[PET-OMat-S+D3(BJ) (machine-learned potential)] wurtzite AlN (space group P63mc), neutral H interstitial, 36-atom cell, N-rich: formation energy = 2.7 eV
[PET-OMAD-S (machine-learned potential)] WNbS2Se2 (space group #187), neutral Se vacancy (VSe), 24-atom simulation cell, with respect to the elemental phases (remark: doubtful: it includes the strain energy of another functional's geometry): formation energy = 2.4 eV